When an antimony atom occupying a tellurium lattice site in CuNa5O2Te in P4/mmm (substitution level 1/4) is calculated with DFT (r2SCAN), the cell length a is 4.699 Å, the c-axis length is 8.356 Å, the average of the 12 shortest interatomic distances from the doping site is 3.239 Å and the volumetric strain based on volume per atom is 0.444 %. We ran DFT (r2SCAN) on FeSb2F8 in C2/m and found that its largest on-site spin moment is 3.584 Bohr magnetons.